Computed values

SnGeSi8C10 (P1) by GFN1-xTB (tight binding) → volume 12 Å^3/atom
Ag5W3 (Im-3m) by PET-OMat-S (machine-learned potential) → volume 17 Å^3/atom
Pd2Au3Ag (C2/m) by SevenNet-0 (machine-learned potential) → volume 17 Å^3/atom
Pb4S2TeSe (Fmm2) by r²SCAN → volume 30 Å^3/atom